r2SCAN+rVV10 predicts that Tl3Cr2SbSe6 in C2/m, #12 has an average Bader charge of Tl of 0.52 e, an average Bader charge of Cr of 1.26 e, an average Bader charge of Sb of 1.07 e and an average Bader charge of Se of -0.86 e.